{"formula": "WRe2O9", "sg": "P4/mmm", "xc": "r2SCAN meta-GGA", "length of lattice vector a [angstrom]": 3.779, "c [angstrom]": 11.34}
{"formula": "ordered Sb2Te2.5Se0.5", "sg": "P1, no. 1", "case": "Va_{Te}[0] center (site 1 of 5), relative to the pure elements, supercell of 30 atoms", "xc": "DFT (PBE)", "remark": "doubtful: it includes the strain energy of another functional's geometry", "formation energy E_f [eV]": 0.98}
{"formula": "SnPtMgLi", "sg": "F-43m, no. 216", "case": "Va_{Pt}[0] center, 32-atom host supercell", "xc": "RPBE", "near-Fermi-level density of states (DOS, window half-width ≈ 0.4 eV) [states/eV per atom]": 0.264}
{"formula": "Al3Ga2P5", "sg": "I-4m2", "xc": "DFT-LDA", "average volume per atom [Å³/atom]": 19.9}
{"formula": "Si5C7", "sg": "P1, no. 1", "xc": "DFT (PBE)", "directional harmonic mean hole mass ⟨1/mh*⟩⁻¹ [m₀]": 0.358, "arithmetic mean of the Voigt and Reuss shear moduli [GPa]": 155.1, "Hill-averaged Young's modulus [GPa]": 365.4, "largest normal-mode wavenumber at the simulation cell's Brillouin-zone center [cm^-1]": 997.3, "mixing energy relative to Si and C in the P43212 structure [meV/atom]": 116, "ν_VRH": 0.178}
{"formula": "ordered Zr0.75Ti0.25N", "sg": "R-3m, no. 166", "case": "Sc_{Zr} center (site 2 of 2), substitution level 1/12", "xc": "PET-OMat-S (machine-learned potential)", "substitution energy [eV]": -0.56}
{"formula": "ordered NbAs0.75P0.25", "sg": "Cm, no. 8", "case": "Sb_{P} center, substitution level 1/6", "xc": "rev-vdW-DF2", "near-Fermi-level density of states (DOS, window half-width ≈ 0.4 eV) [states/eV per atom]": 0.291}
{"formula": "Bi2Mg2Ca", "sg": "P-3m1, no. 164", "case": "(11-20) facet, 9.5 Å thick film", "xc": "DFT (PBEsol)", "mean NN distance [angstrom]": 2.949, "separation of the film's two opposite outermost atomic planes [angstrom]": 7.518, "min. internuclear distance [angstrom]": 2.878}